DFT results

Within r2SCAN+rVV10, bis(cyclopentadienyl)dihydridomolybdenum adsorbed on a full inhibitor layer of acetic acid (bound by AcOH + OH* → C2H3O2* + H2O; 3.4 per nm²) on a-SiO2 (4.1 OH/nm²) (in-plane cell area 1.45 nm²) (remark: not checked against measurements; one patch of a glass that a learned potential made; the slab has a lower form) is found to have a molecular E_ads, negative for exothermic adsorption of -0.75 eV.
Within transition-state theory on optB88-vdW//r2SCAN+rVV10, the reaction Hf(NMe2)4 → C8H23HfN4* + H* (by C-H scission, on the surface's metal atoms; Hf(NMe2)4 = tetrakis(dimethylamido)hafnium) at a full inhibitor layer of aniline (bound by aniline → C6H6N* + ½ H2; 4.0 per nm²), less one molecule per cell, on O-precovered Ru(0001) (θ = 0.25 ML, hcp hollows, 2×2 structure) (1.76 nm² periodic slab, gas held at 10 Pa) (remark: not checked against measurements; with estimated vibrations) is found to have an activation energy for reaction out of the adsorbed state from the Arrhenius equation at 250 °C of 0.95 eV, a lg(k/s⁻¹) for the reaction starting from the adsorbed state, 250 °C of 0.6, a log10 of the reverse rate constant in s⁻¹ at 250 °C of 12.9 and a log10 of the reactive sticking coefficient at 250 °C of -7.1.
Within r2SCAN+rVV10, the reaction [C5H7O2]* + RuCpEt(CO)2 → Et* + [C5H7O2]Ru(C5H5)(CO)2* (RuCpEt(CO)2 = dicarbonyl(cyclopentadienyl)(ethyl)ruthenium) at a full inhibitor layer of acetylacetone (enol) (bound by Hacac → C5H7O2* + ½ H2; 3.4 per nm²) on clean (100) surface of TiN (in-plane cell area 1.78 nm²) (remark: not checked against measurements; from a constrained structure, not a true saddle; its electronic state is in doubt) is found to have an activation barrier relative to the adsorbed state of 4.71 eV.
Within transition-state theory on r2SCAN+rVV10, Mo(CO)6 adsorbed on a full inhibitor layer of (dimethylamino)dimethyl(octyl)silane (bound by SiMe2(nOct)(NMe2) → SiC11H26N* + CH3*; 1.3 per nm²), less one molecule per cell, on W (110), bare (in-plane cell area 1.48 nm²) (remark: not checked against measurements; with estimated vibrations) is found to have a lg(k_des/s⁻¹), molecular desorption, T = 150 °C of 11.6.
Within transition-state theory on HSE06-D3(BJ)//r2SCAN+rVV10, the reaction Ru(tmm)(CO)3 → C7H5O3Ru* + H* (by C-H scission, and then H2O leaves to the gas; Ru(tmm)(CO)3 = tricarbonyl(trimethylenemethane)ruthenium) at a full inhibitor layer of aniline (bound by aniline + OH* → C6H6N* + H2O; 3.6 per nm²), less one molecule per cell, on wurtzite CoO(0001) with 5.7 bridging OH per nm² (a model of native cobalt oxide) (1.40 nm² periodic slab, gas held at 10 Pa) (remark: not checked against measurements; an unconfirmed saddle; other bonds change too; with estimated vibrations) is found to have a log10 of net reaction events per site per second at 150 °C, disregarding competing reactions of -8.2, a log10 of net reaction events per site per second at 250 °C, disregarding competing reactions of -6.1 and a log10 of net reaction events per site per second at 350 °C, disregarding competing reactions of -5.0.
The reaction O-H* + Hf(OtBu)4 → O-Hf(OtBu)3* + tBuOH (Hf(OtBu)4 = tetrakis(tert-butoxo)hafnium) at a full inhibitor layer of (dimethylamino)trimethylsilane (bound by SiMe3(NMe2) + H* → SiC3H9* + C2H7N; 2.5 per nm²) on amorphous HfO2 with 6.7 OH per nm² (1.19 nm² cell) was studied in rev-vdW-DF2//r2SCAN+rVV10 (remark: not checked against measurements; a surface atom is drawn up, over an unknown barrier; an unconfirmed saddle; one patch of a glass that a learned potential made; the top may be a constrained point on the way into the layer), where its transition-state energy referenced to the reactants at infinite separation equals 0.75 eV.
Within transition-state theory on rev-vdW-DF2//r2SCAN+rVV10, the reaction SiH2(NEt2)2 → C8H21N2Si* + H* (by C-H scission; SiH2(NEt2)2 = bis(diethylamino)silane) at a full inhibitor layer of butanethiol (bound by BuSH → C4H9S* + ½ H2; 6.1 per nm²) on Cu (111), bare (1.48 nm² periodic slab, gas held at 10 Pa) (remark: not checked against measurements; a surface atom is drawn up, over an unknown barrier; from a constrained structure, not a true saddle; the final products' energy is unknown; with estimated vibrations) is found to have a log10 of net reaction events per site per second at 150 °C, disregarding competing reactions of -37.3, a log10 of net reaction events per site per second at 250 °C, disregarding competing reactions of -30.7 and a log10 of net reaction events per site per second at 350 °C, disregarding competing reactions of -26.2.
Within rev-vdW-DF2//r2SCAN+rVV10, the reaction Ru(C6H6)(chd) → C12H13Ru* + H* (by C-H scission, on the surface's metal atoms; Ru(C6H6)(chd) = (benzene)(1,3-cyclohexadiene)ruthenium) on pristine cubic TaN(100), distorted (in-plane cell area 1.54 nm²) (remark: r2SCAN+rVV10 missed its lab check on barriers; a higher saddle may lie on the way; a lower path may exist; a structure isn't fully relaxed; its electronic state is in doubt; the ideal slab's distortion is peculiar to this cell) is found to have a transition-state energy referenced to the reactants at infinite separation of -1.11 eV.
Within transition-state theory on HSE06-D3(BJ)//r2SCAN+rVV10, the reaction Ru(C5H5)* + H2 → RuH(C5H5)* + H* (with that H on an atom that held the fragment) on amorphous Al2O3 at an OH density of 7.2 nm⁻², with the O-Ru(C5H5)* product of RuCp2 + O-H* → O-Ru(C5H5)* + CpH (1.11 nm² periodic slab, gas held at 10 Pa) (remark: not checked against measurements; one patch of a glass that a learned potential made; the slab has a lower form) is found to have a log10 of the reverse rate constant in s⁻¹ at 250 °C of 7.0.